crystal	system	method	Sc-O distance (bond to the leaving group) [Å]
1st intermediate of Sc-O cleavage by aq. HF2⁻ (ScF2(H2O)-OSc(OH)2(H2O), cluster model for Sc2O3)	3 further explicit waters, etchant at 1 mol/L, a path on which the metal first binds the new group; at this point: with the bond whole and a new group other than water on the metal	B3LYP-D4/C-PCM	2.123